Crystal	Case	Method	Remark	Result
β-Si3N4(0001) with 6.0 × 10^14 cm⁻² NH2 and 6.0 × 10^14 cm⁻² NH	etch step (*N)SiF3 + HF(g) + HF(g) → *NH + HF(g) + SiF4(g) (HF breaking the last Si-N back bond, with a second HF as the proton's relay; once the site has reacted with 2 HF; the site also has a dative bond), 1.50 nm² cell	r²SCAN+rVV10	not checked against measurements; a proton is already shared or passed in the adsorbed state; other bonds change too; the reference surface relaxed to a lower form	total binding energy of the two co-adsorbed molecules before reaction (negative if bound) -1.73 eV
non-crystalline SiO2 with free OH at an areal density of 1.4 nm⁻²	etch step (*O)Si(OH)3 + H2O(g) + H2O(g) → *OH + H2O(g) + Si(OH)4(g) (H2O breaking the last Si-O back bond, with a second H2O as the proton's relay; once the site has reacted with 2 H2O), at the Si that starts bonded to O at 1.62, O at 1.62, O at 1.63 and O at 1.64 Å, whose 1.64 Å bond breaks, 1.45 nm² cell	HSE06-D3(BJ)//r²SCAN+rVV10 with a ωB97M-V cluster correction	not checked against measurements; one patch of a glass that a learned potential made; one site of one small amorphous model; the surface is metastable, as it has a lower form	total binding energy of the two coadsorbed reactants relative to the free molecules and surface (negative if bound) -1.16 eV; reaction energy ΔE_r (free reactants → free products) 0.94 eV; reaction energy before product desorption (relative to isolated reactants) -0.73 eV; ΔE_des for removal of both gas-phase products 1.67 eV